DFT results

Compound; Space group; Method; Result
VCrRbCl6; P312; DFT-PBEsol; computed E_gap 0.4 eV
RuFeCa3S8; R3m; DFT-r2SCAN; ΔH_f -1.0 eV per atom